Simulation summary

compound; symmetry; case; functional; remark; D(E) averaged from about 0.4 eV below to about 0.4 eV above E_F [states/eV per atom]
PdNiSi; Cm; As substituting for Si (next to 4 Ni and 5 Pd), 1 in 9; r2SCAN; -; 0.212
orthorhombic zirconium titanium silicide ZrTiSi2; Pmc2_1, #26; -; optB88-vdW; -; 0.389
rhombohedral hafnium zirconium nitride Hf2Zr2N3; R3m, #160; carbon incorporated on the nitrogen sublattice (next to 6 Hf), 1 out of 12; PBEsol; doubtful; 0.436
tetragonal Pd-Au-Ag compound PdAuAg6; P4/mmm, #123; -; PBEsol; -; 0.249
tetragonal lithium manganese arsenide LiMnAs; P4/nmm, #129; neutral lithium-on-arsenic antisite, cell size N_atoms = 24; PBEsol; doubtful; 0.346
1T-TiSe2; -; indium incorporated on the titanium sublattice, 1 out of 9; r2SCAN+rVV10; -; 0.239
L12 PtAu3; Pm-3m; Ni substituting for Pt, 1 in 8; SCAN; doubtful; 0.484
trigonal hafnium telluride HfTe2; P-3m1, #164; bismuth incorporated on the tellurium sublattice, 1-in-18 doping, with -2% equibiaxial strain parallel to (0001); optB88-vdW; -; 0.337
cubic Cu; Fm-3m, #225; -; PBEsol; -; 0.285
tetragonal tin iridium oxide SnIrO4; I4_1md, #109; -; PBE; doubtful; 0.401
Ba2LaAg3O7; Pmmm; N substituting for O (site 1 of 4), 7.14% N; r2SCAN; -; 0.313
trigonal niobium tungsten molybdenum sulfide NbWMo2S8; P3m1, #156; neutral vacant molybdenum site (site 1 of 2), cell size N_atoms = 36; LDA; -; 0.415
orthorhombic W-Mo compound W3Mo5; Pmmm, #47; neutral vacant molybdenum site (site 1 of 4), cell size N_atoms = 32; PBEsol; -; 0.594
Ti2S2TeSe; -; isolated sheet; PBEsol; doubtful; 0.495
tetragonal calcium tin germanide Ca2SnGe2; P4/mbm, #127; antimony incorporated on the germanium sublattice, x_Sb = 25%; PBEsol; -; 0.348
hexagonal WNbS2Se2; P-6m2, #187; -; vdW-DF-C09; doubtful; 0.400